DFT results

## NiFe [P-6m2], (11-20) surface, 6.3 Å film
PBE results
mean NN distance: 2.442 angstrom
slab thickness between the outermost nuclei: 4.967 angstrom
separation of the closest pair of atoms: 2.433 angstrom

## orthorhombic PtSi [Pnma], (010) surface, 3.6 Å film
PBE results
mean NN distance: 2.449 angstrom
slab thickness between the outermost nuclei: 2.649 angstrom
separation of the closest pair of atoms: 2.449 angstrom

## Zr2Ti2CrN5 [Immm], (010) surface, 6.5 Å film
PBEsol results
mean NN distance: 2.110 angstrom
slab thickness between the outermost nuclei: 4.504 angstrom
separation of the closest pair of atoms: 2.027 angstrom

## Co1 Mn1 P1(010) [Pnma, No. 62], film 6.8 angstroms in thickness
PBEsol results
mean NN distance: 2.220 angstrom
slab thickness between the outermost nuclei: 5.226 angstrom
separation of the closest pair of atoms: 2.144 angstrom

## IrPtGeSi [Pmn21], (100) surface, 3.6 Å film
PBEsol results
mean NN distance: 2.373 angstrom
slab thickness between the outermost nuclei: 2.971 angstrom
separation of the closest pair of atoms: 2.323 angstrom

## In2AgSn [P4/mmm], (110) surface, 4.7 Å film
PBE results
mean NN distance: 3.070 angstrom
slab thickness between the outermost nuclei: 2.719 angstrom
separation of the closest pair of atoms: 3.046 angstrom

## hexagonal ReB2(10-10), film 10.0 angstroms in thickness
PBEsol results
mean NN distance: 1.913 angstrom
slab thickness between the outermost nuclei: 8.060 angstrom
separation of the closest pair of atoms: 1.720 angstrom

## Fe1 Nb1 Se4 [Cm, No. 8], two-dimensional structure, 2 monolayers
PBE+D3(BJ) results
remark: doubtful
mean NN distance: 2.441 angstrom
vertical height h between the lowest and highest atoms: 9.686 angstrom
average interlayer spacing: 6.280 angstrom

## ordered Ta0.5Nb0.5(010) [Cmme, No. 67], film 4.7 angstroms in thickness
PBE results
mean NN distance: 2.708 angstrom
slab thickness between the outermost nuclei: 2.169 angstrom
separation of the closest pair of atoms: 2.687 angstrom

## Hf1 S2 Te1 [P2_1/m, No. 11], two-dimensional structure, layer count 1
PBE+D3(BJ) results
mean NN distance: 2.577 angstrom
vertical height h between the lowest and highest atoms: 6.631 angstrom

## β-Ga2O3(100) [C2/m, No. 12], film 18.2 angstroms in thickness
PBE results
mean NN distance: 1.889 angstrom
slab thickness between the outermost nuclei: 16.30 angstrom
separation of the closest pair of atoms: 1.850 angstrom

## Al1 As1 Ba2(010) [Amm2, No. 38], film 7.6 angstroms in thickness
PBE results
mean NN distance: 3.024 angstrom
slab thickness between the outermost nuclei: 5.179 angstrom
separation of the closest pair of atoms: 2.610 angstrom

## fcc In(110), film 10.1 angstroms in thickness
PBE results
mean NN distance: 3.225 angstrom
slab thickness between the outermost nuclei: 7.944 angstrom
separation of the closest pair of atoms: 3.225 angstrom

## In2TeSe [R3m], sheet, 1 layer
PBE+D3(BJ) results
mean NN distance: 2.753 angstrom
vertical height h between the lowest and highest atoms: 5.492 angstrom
lattice parameter a: 4.168 angstrom

## La2Rh2Cd [P4/mbm], (100) surface, 7.6 Å film
PBEsol results
mean NN distance: 2.687 angstrom
slab thickness between the outermost nuclei: 6.605 angstrom
separation of the closest pair of atoms: 2.647 angstrom

## ZrGeO4 [I41/a], (001) surface, 10.5 Å film
r²SCAN results
mean NN distance: 1.832 angstrom
slab thickness between the outermost nuclei: 9.726 angstrom
separation of the closest pair of atoms: 1.774 angstrom

## Pt2GeSi [Pmma], (100) surface, 9.9 Å film
PBE results
mean NN distance: 2.466 angstrom
slab thickness between the outermost nuclei: 7.776 angstrom
separation of the closest pair of atoms: 2.422 angstrom

## LiMgN [Pnma], (001) surface, 5.0 Å film
PBEsol results
mean NN distance: 1.967 angstrom
slab thickness between the outermost nuclei: 4.222 angstrom
separation of the closest pair of atoms: 1.846 angstrom

## Hf2 Ni1 Ru1(110) [P4/mmm, No. 123], film 9.1 angstroms in thickness
PBE results
mean NN distance: 2.639 angstrom
slab thickness between the outermost nuclei: 6.946 angstrom
separation of the closest pair of atoms: 2.590 angstrom

## Hf1 S2 [P6_3/mmc, No. 194], two-dimensional structure, layer count 1
rev-vdW-DF2 results
mean NN distance: 2.562 angstrom
vertical height h between the lowest and highest atoms: 3.134 angstrom
lattice parameter a: 3.511 angstrom

## Mo2 S3 Se3 W1 [Cm, No. 8], two-dimensional structure, 2 monolayers
PBE+D3(BJ) results
mean NN distance: 2.444 angstrom
vertical height h between the lowest and highest atoms: 9.670 angstrom
average interlayer spacing: 6.244 angstrom

## CdScInO4 [R3m], (11-20) surface, 5.2 Å film
PBE results
mean NN distance: 2.057 angstrom
slab thickness between the outermost nuclei: 3.857 angstrom
separation of the closest pair of atoms: 1.894 angstrom

## Ti3Te4 [C2/m], (001) surface, 12.4 Å film
PBE results
mean NN distance: 2.675 angstrom
slab thickness between the outermost nuclei: 11.40 angstrom
separation of the closest pair of atoms: 2.572 angstrom

## ordered Sn0.5Ge0.5S0.5Se1.5 [Pm, No. 6], two-dimensional structure, 2 monolayers
r2SCAN+D3(BJ) results
mean NN distance: 2.541 angstrom
vertical height h between the lowest and highest atoms: 9.233 angstrom
average interlayer spacing: 6.099 angstrom